First-principles data

According to PBEsol+SOC, cubic IrCoAl₂ (Fm3̄m, No. 225) (in the IrRhAl₂ lattice) has a net magnetic moment μ of 0.05 Bohr magnetons per atom.